First-principles data

Within HSE06 with spin-orbit coupling, NaCuTe (space group P4/nmm) is found to have a calculated electronic band gap of 1.52 eV.
Within G₀W₀@r²SCAN, celestine (strontium sulphate) is found to have a calculated minimum direct gap minus fundamental gap from G0W0, excluding exciton binding of 0.08 eV.
Within GGA-PBE, hexagonal ZnLi$_7$B$_2$ (space group P-6) is found to have a volume of 14.9 Å³/atom.
Within r²SCAN+U, Cs2MnF4 (space group I4/mmm) is found to have a site magnetic moment (max.) of 4.23 μB, a saturation magnetisation μ_0M_s of 0.00 T and a FM stabilisation energy against the most favourable competing order of -17 meV per magnetic atom.
Within PBE+D3, triclinic P$_2$O$_2$Br$_8$ (space group P-1) is found to have a theoretical density of 3.20 g/cm³.
hexagonal ordered AgTe$_{0.5}$Se$_{1.5}$ (space group P6$_3$cm) was studied in r²SCAN+rVV10, where its total magnetic moment per atom equals 0.00 μB per atom.
orthorhombic oxygen (space group Fmmm) was studied in r²SCAN+D4, where its total magnetic moment per atom equals 0.00 μB per atom.
Within r²SCAN, rhombohedral Co$_3$Cu$_5$O$_8$ (space group R-3m) is found to have a calculated electronic band gap of 0.21 eV.
Within DD-r²SCANH, hexagonal AlKSiO$_4$ (space group P6$_3$) is found to have a bandgap difference (lowest direct − fundamental, DD-r2SCANH) of 0.08 eV.
Within r²SCAN+U, triclinic ordered HfMoI$_{2.5}$Cl$_{4.5}$ (space group P1) is found to have an enthalpy of formation of -1.41 eV per atom.
Within r²SCAN, MnTiO3 (space group R3c) is found to have a largest altermagnetic splitting between spin-up and spin-down bands of 0.06 eV and a stabilization energy of the best altermagnetic state over the best non-altermagnetic state of 4.7 meV per magnetic atom.
Within r²SCAN, monoclinic TiMn$_3$RbO$_8$ (space group Cm) is found to have a volume of 15.4 Å³/atom.
Within r²SCAN fit to orders, mean field, RbPdCrF6 (space group F-43m) (transition: Curie) is found to have a mean-field Curie temperature from energy mapping of 225 K.
kieserite-type CoSO$_4$·H$_2$O was studied in GGA-PBE, where its calculated electronic band gap equals 0.64 eV.
Within r²SCAN, monoclinic Sn$_2$Pt$_2$Y (space group P2$_1$/m) is found to have a volume of 22.5 Å³/atom.
Within r²SCAN+rVV10, tetragonal Sn$_2$CsBr$_4$Cl (space group I4/mcm) is found to have a calculated E$_g$^dir of 3.11 eV.